Computed values

Calculations on an O vacancy with 2 N in place of 2 O beside it near the interface of amorphous SiO2 on amorphous InGaZnO4 (model 2) (2.3 Å into the amorphous InGaZnO4 from interface 1) with r2SCAN (remark: one site in one model; one charge is only metastable; the glass itself may hold the carrier; involves a charge at which two N have bonded as N2 or its anion; the defect moves or rebonds away from this site; a nearby site is lower; a lower state of another sort isn't counted; includes a wider rearrangement of the stack; an unsure charge correction; its depth differs with its charge; the same calculation in HSE06 missed its lab check) yield a (+5/+4) charge transition level above the a-InGaZnO$_{4}$ VBM of 2.40 eV.
Calculations on N on O's site near the interface of amorphous Al2O3 on amorphous InGaZnO4 (2.7 Å into the amorphous InGaZnO4 from interface 2) with HISS (remark: one site in one model; the glass itself may hold the carrier; the defect moves or rebonds away from this site; includes a wider rearrangement of the stack; an unsure charge correction; the same calculation in HSE06 missed its lab check) yield a (+4/-1) charge transition level above the a-InGaZnO$_{4}$ VBM of 2.65 eV.
With r2SCAN, we obtain for C_O point defect close to the interface of amorphous HfO$_{2}$ on amorphous InGaZnO$_{4}$ (d$_{int}$ = 6.7 Å (in a-InGaZnO$_{4}$, from interface #1)) (remark: one site in one model; a metastable level in HSE06; the glass itself may hold the carrier; a nearby site is lower; a lower state of another sort isn't counted; includes a wider rearrangement of the stack; the same calculation in HSE06 missed its lab check) a (+3/+2) charge transition level above the a-InGaZnO$_{4}$ VBM of 0.48 eV.